First-principles data

short-circuited Ti(0001)/wurtzite Zn0.67Mg0.33O(0001)/Ti(0001) capacitor, 8 cation planes thick, ordered alloy with zigzag chains of the rarer cation, hcp Ti strained to fit the film, single domain, at the interface that the polarization points away from by r2SCAN+rVV10 (remark: not checked against measurements; an electrode reconstructed; an interface reacted) → area-normalised count of contacts from film oxygen to electrode titanium 51.4 per nm², smallest interatomic separation between film-side O and electrode-side Ti 1.96 Å, mean contact distance d(O_film–Ti_electrode) 2.06 Å, area-normalised count of contacts from film zinc to electrode titanium 22.0 per nm², smallest interatomic separation between film-side Zn and electrode-side Ti 2.56 Å, mean contact distance d(Zn_film–Ti_electrode) 2.87 Å